Calculated properties

Formula; Space group; Case; Method; Remark; Result
a-Al2O3 surface covered with fluorine at 7.2 atoms/nm²; -; reaction HfCl4 → HfCl3* + Cl*, surface cell area 1.11 nm²; optB88-vdW//r2SCAN+rVV10; "r2SCAN+rVV10 missed its lab check on barriers; an unconfirmed saddle; one patch of a glass that a learned potential made; the slab has a lower form"; transition-state energy relative to the separated reactants -1.21 eV
Ca3Tl5; Cmcm, orthorhombic; structure optimized with r2SCAN, axes chosen so that c > a > b; DFT-HSE06; -; average Fermi velocity 6.61 ×10⁵ m/s
amorphous In-Ga-Zn oxide (In:Ga:Zn = 2:1:1); -; "Zn atom (neighbours O at 1.92, 1.99, 2.02 and 2.19 Å; nearest metal Zn at 2.88 Å; 1.98 Å from the defect) at an O vacancy (charge +1; the missing O was bonded to 2 In and 2 Zn; nearest metals Zn at 1.9 Å, Zn at 2.0 Å, In at 2.4 Å, In at 2.5 Å and Ga at 3.3 Å)"; HSE06 on r2SCAN geometries; "not checked against measurements; a learned potential made the glass; it may ionize in a larger cell; the isotropic part lacks core polarization; this form is never the stable one in HSE06"; "A_iso(⁶⁷Zn) 73.2 MHz; ⁶⁷Zn hyperfine principal value (smallest in magnitude) 69.5 MHz; intermediate-magnitude ⁶⁷Zn A-tensor principal component 71.1 MHz; principal ⁶⁷Zn HFCC (largest in magnitude) 79.0 MHz"
two-atom system of uncharged As and Ir in free space; -; energy: CM frame, scattering: classical, potential: repulsive part, state: lowest found; scalar-relativistic CCSD(T); not checked against measurements; "σm at 100 eV 4.69 Å²; σm at 300 eV 3.09 Å²; σm at 1000 eV 1.75 Å²; σm at 3000 eV 0.975 Å²"
Pd2Ga; Pnma, orthorhombic; structure optimized with r2SCAN, axes chosen so that c > a > b; LAK + Boltzmann transport with a constant mean free path; the same calculation in r2SCAN missed its lab check; "Hall carrier concentration nH at 295 K (from the magnitude of the mean RH) 10.1 ×10²² cm⁻³; μ_Hall/ℓ (T = 295 K, MFP ℓ in nm) 0.487 cm²/Vs"
Br_Co in FM Co(0001) (site depth 4.0 Å); -; -; rev-vdW-DF2; this method missed its lab check on pure metals; energy to replace cobalt with bromine, using ferromagnetic solid cobalt and gas-phase HBr minus ½ H2 as reservoirs 3.09 eV
amorphous In-Ga-Zn-O (In:Ga:Zn = 1:2:1); -; "O atom (bonded to 1 In, 1 Ga and 1 Zn; 3.39 Å from the defect) at an O vacancy (charge 0; the missing O was bonded to 2 Ga and 1 Zn; nearest metals Ga at 1.5 Å, Ga at 1.6 Å, Zn at 2.1 Å, Zn at 3.4 Å and Ga at 3.5 Å)"; DFT-r2SCAN; "not checked against measurements; a learned potential made the glass; with the core hole its sign may differ"; "initial-state chemical shift of the O 1s binding energy from its mean in the defect-free film -0.31 eV; defect-induced initial-state shift in the O 1s binding energy of the same atom -0.10 eV"
orthorhombic Ni2Si; -; -; DFT-PBEsol; not checked against measurements; "spin-summed Fermi surface area 27.1 Å⁻²; average Fermi velocity 4.34 ×10⁵ m/s; N(EF) 0.529 states/(eV atom)"
calcium and tantalum co-doped AlN, rocksalt phase, at 16.7% and 8.33% of the cation sites, respectively; -; cell and ions relaxed to zero stress, single Al36Ca8Ta4N48 SQS cell; r2SCAN+rVV10; -; "effective coordination number of Al 5.2; average first-shell bond length of Al 2.033 Å; effective coordination number of Ta 5.7; average first-shell bond length of Ta 2.080 Å; effective coordination number of Ca 5.8; average first-shell bond length of Ca 2.300 Å"
BH2Br* on W(110); -; -; r2SCAN+rVV10//rev-vdW-DF2; the same calculation in rev-vdW-DF2 missed its lab check on binding energies; "adsorption Gibbs free energy ΔG_ads(T, p) at T = 200 °C and p = 10 Pa, harmonic approximation -2.14 eV; adsorption Gibbs free energy ΔG_ads(T, p) at T = 300 °C and p = 10 Pa, harmonic approximation -1.87 eV; adsorption Gibbs free energy ΔG_ads(T, p) at T = 400 °C and p = 10 Pa, harmonic approximation -1.61 eV"
aqueous conversion of [Fe(H3SiO4)2(H2O)4]⁺ (octahedral, sextet, ligand bound by 2 O, protonated at O ×6) to [Fe(H3SiO4)2(H2O)3]⁺ (trigonal bipyramidal, sextet, ligand bound by 2 O, protonated at O ×6); -; "balanced by liquid water; ligand, in any protonation state: silicate"; PBE0-D3(BJ)/SMD//B3LYP-D4 with no outer waters; not checked against measurements; change in standard Gibbs free energy at 25 °C 0.2 kJ mol⁻¹
wet-etch step in which aqueous HF cleaves the Si-Si bond of the Si(SiH3)(SnH3)(OH)-SiH3 cluster representing SiGeSn; -; explicit solvation by 3 further H2O, 1 mol dm⁻³ etchant, by an associative mechanism; LC-ωPBE-D3(BJ)/SMD//B3LYP-D4; "this method missed its lab check; a structure keeps a stray imaginary mode"; "activation free energy at 25 °C (largest rise from the reactants or any earlier minimum) 111.4 kJ mol⁻¹; lg(k/s⁻¹) per bond from Eyring theory at 25 °C and c(etchant) = 1 mol/L -6.7"
amorphous InGaZnO4; -; "Zn atom (bonded to 4 O; 3.41 Å from the defect) at interstitial H (charge -1; as H on metal; nearest metals In at 1.8 Å, Zn at 2.0 Å, Ga at 2.9 Å, Ga at 3.0 Å and Ga at 3.2 Å)"; HSE06 on r2SCAN geometries; "such values missed their lab check; a learned potential made the glass; usually not the lowest form at this charge; includes a lasting rearrangement of the glass"; ⁶⁷Zn C_Q -18.6 MHz
Si(111), with one H on each top Si atom; -; etch step (*Si)GeHF2 → *SiF + GeHF(g) (GeHF leaving), 1.15 nm² cell; r2SCAN+rVV10; -; "Si-F separation at the saddle point (bond formed in the reaction) 2.07 Å; Ge-F separation at the saddle point (bond broken in the reaction) 1.92 Å; Ge-Si separation at the saddle point (bond broken in the reaction) 2.50 Å; lower bound on the imaginary frequency of the transition state 214 cm^-1"
amorphous Si3N4 with 4.3 NH2 and 4.3 NH per nm²; -; (cyclopentadienyl)trimethoxohafnium adsorbed, 1.16 nm² cell; optB88-vdW//r2SCAN+rVV10; "not checked against measurements; one patch of a glass that a learned potential made; the slab has a lower form"; molecular adsorption energy (negative if bound) -1.31 eV
reaction Ir(EtCp)(cod)* → Ir(EtCp)* + cod* on Ir(211); -; cod: 1,5-cyclooctadiene; rev-vdW-DF2; "this method missed its lab check; the barrier may be far too high, as the path may not begin at the reactant's lowest pose; the saddle is mainly another motion than the bond's breaking"; "transition-state energy relative to the adsorbed reactant 3.78 eV; saddle-point energy with respect to the gaseous reactant -0.57 eV"